DFT results

## 1T-HfS2 in P-3m1, Ba replacing Hf
r²SCAN+rVV10 results
distance from the Ba atom to its nearest neighbour, S (charge +2): 3.08 Å
displacement of the Ba atom from the lattice site (charge +2): 1.96 Å
distance from the Ba atom to its nearest neighbour, S (charge 0): 2.88 Å
displacement of the Ba atom from the lattice site (charge 0): 1.78 Å
distance from the Ba atom to its nearest neighbour, S (charge -1): 2.79 Å
displacement of the Ba atom from the lattice site (charge -1): 1.50 Å